According to HSE06, a regular Si atom (as a self-trapping site) near the interface of monoclinic HfO2(001) on amorphous SiO2 (4-coordinated site (all O) in amorphous SiO2, 0.6 Å away from interface 1) (remark: one site in one model; the carrier is trapped on other atoms nearby; this method missed its lab check) has a trap energy above the monoclinic HfO2 valence band, +2/0 transition of 1.14 eV, a (+2/0) defect level below EC of monoclinic HfO2 of 4.54 eV, an Et − Ev (+2/0), a-SiO2 of 1.68 eV and a separation between the amorphous SiO2 conduction-band edge and the +2/0 trap level, EC − Et of 5.79 eV.